Calculated properties

At the PET-OMat-S (machine-learned potential) level, LiZnN in R3m shows a c44 of 19.98 GPa, a ν_VRH of 0.297, a polycrystalline longitudinal sound velocity of 4.490 km/s, a polycrystalline transverse sound velocity of 2.415 km/s and an elastic Debye temperature θD of 347.4 K.
According to vdW-DF3-opt1, Zr2RuZn in P4/mmm, tetragonal (keeping the Ti2RuZn lattice) has a calculated electronic band gap of 0.0 eV.